MnB2 (P6/mmm), neutral Mn vacancy, 24-atom cell, B-rich by WC (remark: doubtful: it includes the strain energy of another functional's geometry) => formation energy 0.41 eV